| formula | space group | case | theory | remark | result |
|---|---|---|---|---|---|
| antimony sulfide iodide | Pnma | applied [010]–[100] shear of +1.5% | PET-OMAD-S+D3(BJ) (machine-learned potential) | - | energy relative to the unstrained cell 0.364 meV/atom; shear stress 0.306 GPa |
| HfVCSi | R3m | - | SevenNet-l3i5 (machine-learned potential) | doubtful: it relaxed to a cell whose proportions differ from the given one's by over 8% | lowest optical phonon at the zone centre (negative if imaginary) 165.4 cm⁻¹ |